Simulation summary

[DFT-HSE06] Ta₂WCo₉ (P3̄m1, no. 164), (0001) surface, 18.6 Å thick: average DOS within approximately ±0.2 eV of the Fermi level = 0.440 states/eV per atom
[r²SCAN+SOC] In₃SbTe₂ (IST) (Immm, no. 71): average DOS within approximately ±0.2 eV of the Fermi level = 0.283 states/eV per atom
[DFT-HSE06] SrAu2P (I-4m2): average DOS within approximately ±0.2 eV of the Fermi level = 0.373 states/eV per atom, mean Fermi velocity ⟨v_F⟩ = 5.263 10⁵ m/s
[PBEsol+SOC] CoNi₂ (P3̄m1, no. 164), (0001) surface, 12.0 Å thick: average DOS within approximately ±0.2 eV of the Fermi level = 1.302 states/eV per atom, maximum spin magnetic moment on a single atom = 1.713 μB, largest absolute orbital contribution to an atom's magnetic moment = 0.074 μB
[DFT-HSE06] FeCo₃Ge (Cmcm, no. 63): average DOS within approximately ±0.2 eV of the Fermi level = 0.200 states/eV per atom, spin polarisation of the electronic states near the Fermi level = 22.02 %, maximum spin magnetic moment on a single atom = 3.212 μB
[BEEF-vdW] CoPt2Cu (R-3m), (11-20) surface, 13.4 Å film: average DOS within approximately ±0.2 eV of the Fermi level = 0.977 states/eV per atom, spin polarisation of the electronic states near the Fermi level = -52.21 %, maximum spin magnetic moment on a single atom = 2.044 μB
[r²SCAN+SOC] Cs₂AgF₄ (I4/mmm, no. 139), (001) surface, 14.4 Å thick: average DOS within approximately ±0.2 eV of the Fermi level = 0.461 states/eV per atom
[r²SCAN+SOC] Mg₄La₂PtCu (Amm2, no. 38), (010) surface, 10.8 Å thick: average DOS within approximately ±0.2 eV of the Fermi level = 0.645 states/eV per atom
[DFT (LDA)] NpPd2Ge2 (I4/mmm), (100) surface, 4.1 Å film: average DOS within approximately ±0.2 eV of the Fermi level = 2.409 states/eV per atom, spin polarisation of the electronic states near the Fermi level = 73.86 %
[r²SCAN+D3(BJ)-ATM] HfZr2Ag (P4/mmm), (110) surface, 11.1 Å film (remark: doubtful): average DOS within approximately ±0.2 eV of the Fermi level = 1.177 states/eV per atom
[DFT-r2SCAN] LaPtPdGa₂ (P4/nmm, no. 129), (100) surface, 4.3 Å thick (remark: doubtful): average DOS within approximately ±0.2 eV of the Fermi level = 0.557 states/eV per atom
[DFT (LDA)] Zr₄CrZn₃ (P4/mmm, no. 123): average DOS within approximately ±0.2 eV of the Fermi level = 0.753 states/eV per atom
[vdW-DF3-opt1] Ag₂TcI₆ (R3̄, no. 148), 2D sheet, 2 monolayers (remark: doubtful: the average over energy may be far from the value at the Fermi level itself, and can even change the other way): average DOS within approximately ±0.2 eV of the Fermi level = 1.016 states/eV per atom
[r²SCAN+D3(BJ)] ordered Zr₀.₅Ti₀.₅Te₂ (C2/m, no. 12), 2D sheet, 1 ML (remark: doubtful): average DOS within approximately ±0.2 eV of the Fermi level = 0.281 states/eV per atom
[DFT-PBEsol] PdCuSn2 (P-3m1): average DOS within approximately ±0.2 eV of the Fermi level = 0.335 states/eV per atom, mean Fermi velocity ⟨v_F⟩ = 10.08 10⁵ m/s, modulus of rigidity (Hill average) = 34.93 GPa, Young's modulus E in the Hill approximation = 94.44 GPa, elastic stiffness constant C11 = 133.7 GPa, elastic stiffness constant C12 = 98.49 GPa
[DFT-r2SCAN] Sc₃Zn₄Al₂ (C2/m, no. 12), (001) surface, 21.8 Å thick: average DOS within approximately ±0.2 eV of the Fermi level = 0.545 states/eV per atom